(100) Ni$_5$O$_8$ surface (C2/m), 13.5 Å thick layer | PBEsol+DMFT (remark: not the ground state) | long-time d-shell moment in the paramagnet (maximum over sites): 1.836 μ_B | maximum equal-time d-shell moment: 1.919 μ_B